DFT results

At the DFT (PBE) level, Na2PtH4 (space group I4/mmm) shows an electron band mass of 0.55 m0.
At the LAK level, the neutral cesium vacancy (V(Cs)) (14-fold site) in Cs2Na2TeS (space group P4mm, #99) (supercell of 24 atoms) shows a total spin magnetic moment of the cell of 1 μ_B and a max. atomic spin moment ms of 0.117 μ_B.